{"compound": "ScF3(100) surface at a six-coordinate site", "system": "top Sc atom (originally bonded to 6 F) carrying 1 PMe3, 1.62 nm² supercell", "method": "r²SCAN+rVV10", "remark": "a state may be metastable", "QTAIM charge of the Sc atom [e]": 2.21, "overall QTAIM (Bader) charge of the ligands [e]": 0.19, "displacement of the Sc atom away from the surface [angstrom]": -0.20, "shortest scandium–surface bond length [angstrom]": 1.96, "residual coordination number of the Sc atom to the surface": 5}